DFT results

rhombohedral MnNiTe<sub>2</sub> (R3m)
functional: rev-vdW-DF2
enthalpy of formation: -0.11 eV atom⁻¹

Ni4GeSi3 (Pm), Mn substituting for Ni (site 3 of 4), 1 in 16
functional: DFT-PBE
D(E) averaged from about 0.4 eV below to about 0.4 eV above E<sub>F</sub>: 0.314 states/eV per atom
spin polarization near E<sub>F</sub>: -5.34 %
total spin magnetic moment of the cell: 0.799 μ_B
maximum spin magnetic moment on a single atom: 0.836 μ_B

Sc2Pt (Pnma), (001) surface, 16.5 Å film
functional: revPBE
work function: 2.94 eV

hexagonal ZrTi<sub>2</sub> (P-6m2), (11-20) slab, 9.4 Å slab
functional: DFT-PBEsol
surface formation energy: 1.99 J/m2

tetragonal LaSi<sub>2</sub>NbO<sub>8</sub> (I-4m2)
functional: DFT-PBE
remark: doubtful
average electron effective mass: 5.96 m_0

orthorhombic Ga<sub>4</sub>AlP<sub>5</sub> (Imm2), (100) slab, 3.9 Å slab
functional: PET-MAD-S 1.6 (machine-learned potential)
surface formation energy: 0.74 J/m2

zinc-blende FeN (F-43m), (110) surface, 6.0 Å film
functional: WC
E<sub>vac</sub> − E<sub>VBM</sub>: 5.04 eV

β-NaFeO2-type magnesium silicon nitride, (100) slab, 8.0 Å slab
functional: DFT-PBE
surface formation energy: 1.84 J/m2

AlB2-type zirconium boride, (11-20) slab, 9.4 Å slab
functional: DFT-PBE
remark: doubtful: the k-mesh, or the interpolation on it, may be too coarse
D(E) averaged from about 0.2 eV below to about 0.2 eV above E<sub>F</sub>: 0.437 states/eV per atom

rutile titanium(IV) oxide (P4<sub>2</sub>/mnm), vanadium-on-titanium substitution, 1/8 substitution
functional: DFT (r2SCAN)
theoretical largest eigenvalue gap in the neighborhood of the Fermi level: 1.128 eV
theoretical highest occupied to lowest unoccupied eigenvalue gap: 0.318 eV
lab value: undoped TiO2 (rutile, P42/mnm): band gap = 3.0 eV (direct)

cubic PtCuNi (F-43m), Va<sub>Cu</sub><sup>×</sup>, 24-atom supercell, referenced to the pure elements
functional: MACE-MPA-0 (machine-learned potential)
defect formation energy: -0.85 eV

tetragonal K<sub>2</sub>RbCl<sub>3</sub> (I4/mmm), (110) slab, 12.7 Å slab
functional: DFT-PBEsol
surface formation energy: 0.12 J/m2

tetragonal CoPtPdNi (P4mm), (110) slab, 7.5 Å slab
functional: DFT-PBEsol
magnetic moment: 0.80 μ_B/atom

monoclinic GaAl<sub>3</sub>N<sub>4</sub> (Cm), Ge<sub>Ga</sub> (site 1 of 2), 1/4 substitution
functional: DFT-PBEsol
substitution energy: 2.79 eV

tetragonal iron monoselenide (P4/nmm), Sb<sub>Se</sub>, 12.5% Sb substitution
functional: LAK
remark: doubtful
D(E) averaged from about 0.4 eV below to about 0.4 eV above E<sub>F</sub>: 0.833 states/eV per atom

trigonal Al<sub>6</sub>As<sub>5</sub>P (P31m)
functional: r2SCAN+D3(BJ)-ATM
average electron effective mass: 0.31 m_0

orthorhombic hafnium(IV) silicate (Cmmm), Y<sub>Hf</sub>, 1/4 substitution
functional: DFT (r2SCAN)
cell length a: 6.363 angstrom
cell parameter along the b axis: 6.596 angstrom
lattice constant c: 2.970 angstrom
doped-site bond distance d<sub>avg</sub>, averaged over the 6 nearest neighbours: 2.185 angstrom
relative change in volume per atom: 3.071 %

molybdic anhydride, ultrathin sheet
functional: DFT-PBEsol
theoretical largest eigenvalue gap in the neighborhood of the Fermi level: 1.640 eV
theoretical highest occupied to lowest unoccupied eigenvalue gap: 1.640 eV

hexagonal tantalum digermanide (P6<sub>2</sub>22), (0001) slab, 4.5 Å slab
functional: PET-OMat-S (machine-learned potential)
surface formation energy: 1.47 J/m2

beta-tritin tetranitride, Ge<sub>N</sub> (site 2 of 2), 1/16 substitution
functional: DFT-PBE
remark: doubtful
total spin magnetic moment of the cell: 0.323 μ_B
maximum spin magnetic moment on a single atom: 0.015 μ_B

trigonal InAlN<sub>2</sub> (P3m1), Al<sub>In</sub><sup>×</sup>, 36-atom supercell, referenced to the pure elements
functional: DFT-PBEsol
remark: doubtful: it includes the strain energy of another functional's geometry
defect formation energy: -3.17 eV

rhombohedral SnSb<sub>2</sub>S<sub>2</sub>Te<sub>2</sub> (R-3m)
functional: PET-OMat-S (machine-learned potential)
elastic tensor component C<sub>44</sub>: 21.82 GPa
Poisson's ratio ν<sub>H</sub> in the Hill approximation: 0.355

monoclinic Mg<sub>3</sub>Zn<sub>2</sub>O<sub>5</sub> (C2/m)
functional: PBE+D3
average electron effective mass: 0.27 m_0

trigonal tin(IV) oxide (P3<sub>2</sub>21)
functional: PBEsol+D3
theoretical band-gap energy: 1.78 eV
lab value: SnO2 (phase not stated): band gap = 3.5 eV (before swift heavy ion irradiation)